We ran r²SCAN+D3(BJ) on C₄H₆N₂O₄ (space group P-1, No. 2) (under 1 GPa) and found that its first-shell C bond distance (max.) is 1.532 Å and its (V − V0)/V0 is -4.930 %. When S₂Se₂TiW (space group P3m1, No. 156) is calculated with rev-vdW-DF2, the V/N is 19.6 Å^3/atom. When Co₁₀Pd₅Rh (space group C222, No. 21) is calculated with PBEsol, the enthalpy of formation is 0.08 eV atom⁻¹. When Li₂MnSe₄Si (space group I-4, No. 82) is calculated with HSE06, the magnetic moment is 0.00 μB/atom. When Al₂NSn (space group P6₃/mmc, No. 194) is calculated with PET-MAD-S 1.6 (machine-learned potential) (remark: doubtful: it relaxed to a cell whose proportions differ from the given one's by over 8%), the V/N is 14.6 Å^3/atom. We ran HSE06 on O₆SnSrTe (space group P312, No. 149) and found that its computed Eg is 4.66 eV. When O₈ScSe₂Tl (space group P-3m1, No. 164) is calculated with MS2, the V/N is 17.3 Å^3/atom. We ran PBEsol on NiO₂Zn (space group R3m, No. 160) (spiral order, spins rotating in 90° steps) and found that its DOS near EF (about ±0.4 eV) is 0.718 states/eV per atom and its largest atomic spin magnetic moment is 1.244 μ_B. We ran PBEsol on Au₅Ta (space group P4/mmm, No. 123) and found that its DOS near EF (about ±0.2 eV) is 0.456 states/eV per atom. When LiO₃U (space group R-3c, No. 167) is calculated with r²SCANh, the magnetic moment is 0.20 μB/atom. We ran r²SCAN+rVV10 on Se₂Te₄W₃ (space group P3m1, No. 156) (+1.6% strain along the [1-100] axis, no transverse cell relaxation) and found that its computed Eg is 0.34 eV. When CdCr2TiO6 (space group R3) is calculated with mTASK, the largest atomic spin magnetic moment is 3.107 μ_B. When InO₃Sc (space group P6₃/mmc, No. 194) is calculated with PBEsol, the frequency of the lowest Γ-point optical mode (negative values denote imaginary frequencies) is 69.32 1/cm, the relative permittivity εr (electronic contribution, averaged over directions) is 4.681, the polarization-averaged long-wavelength refractive index is 2.163 and the birefringence (ne − no) is -0.015. We ran WC on CdHgMg₂Te₄ (space group I-4, No. 82) (-1.5% (001) biaxial strain) and found that its directionally averaged hole effective mass (harmonic mean) is 0.253 m_e. We ran PBEsol on CdHg₂S₅Zn₂ (space group C222₁, No. 20) and found that its conduction-band effective mass is 0.07 m_e. We ran r2SCAN on Ag₂BaF₈Ir (space group P2/m, No. 10) and found that its V/N is 15.4 Å^3/atom. We ran PET-OMat-S (machine-learned potential) on B₂CoO₆Pb (space group R-3, No. 148) and found that its elastic modulus C44 is 48.56 GPa, its ν (Hill average) is 0.287, its polycrystalline longitudinal elastic wave velocity vl is 5.715 km s⁻¹, its transverse acoustic velocity vT in polycrystalline form is 3.121 km s⁻¹ and its Debye temperature (elastic) is 471.6 K. We ran r2SCAN on MgPb₃S₂SeTe (space group I4mm, No. 107) (uniaxial [110] strain of +0.8%) and found that its V/N is 28.3 Å^3/atom. We ran r2SCAN on Ag₂AlGaSSe₃ (space group P1, No. 1) and found that its V/N is 23.8 Å^3/atom. We ran MACE-MPA-0 (machine-learned potential) on C₄NTi₅ (space group Immm, No. 71) and found that its V/N is 10.1 Å^3/atom. When chalcopyrite magnesium germanium arsenide (under 1 GPa) is calculated with r2SCAN, the directionally averaged hole effective mass (harmonic mean) is 0.202 m_e. We ran r2SCAN on KRhSe₂ (space group R-3m, No. 166) (uniaxial [0001] strain of +2%) and found that its conduction-band effective mass is 0.33 m_e. We ran rSCAN on orthorhombic beryllium silicon nitride (space group Pna2₁, No. 33) (-1.5% (001) biaxial strain) and found that its conduction-band effective mass is 0.47 m_e. When CSe₄Y₅ (space group I4/m, No. 87) is calculated with r²SCAN+SOC, the DOS near EF (about ±0.2 eV) is 0.436 states/eV per atom. When O₅PRu₂ (space group I4₁/amd, No. 141) (using the Fe₂PO₅ cell parameters) is calculated with r2SCAN, the average nearest-neighbor distance is 1.723 Å and the average distance from the Ru site to its 6 nearest neighbors is 2.067 Å. When CoRhSi₂Sr₂ (space group P-4m2, No. 115) is calculated with TM, the DOS near EF (about ±0.2 eV) is 0.511 states/eV per atom. We ran LDA on Be₂CdSnTe₄ (space group C2, No. 5) and found that its V/N is 26.5 Å^3/atom. When S₆Sn₃Te₂Ti (space group P3m1, No. 156) is calculated with PET-MAD-S 1.6 (machine-learned potential) (remark: doubtful: it includes the strain energy of another functional's geometry), the enthalpy of formation is -0.61 eV atom⁻¹. When HfGa2F8 (space group C2/m) is calculated with HSE06 (remark: doubtful: it includes the strain energy of another functional's geometry), the enthalpy of formation is -3.11 eV atom⁻¹. We ran PET-OMat-S (machine-learned potential) on HfLu₂O₆Sr (space group R-3, No. 148) and found that its V/N is 15.1 Å^3/atom. We ran PBEsol on Cr2NiZn (space group P4/mmm) and found that its V/N is 11.7 Å^3/atom. When CaO₆Pd₂Sr (space group Amm2, No. 38) (uniaxial [010] strain of -0.8%) is calculated with TASK (remark: doubtful), the conduction-band effective mass is 1.66 m_e.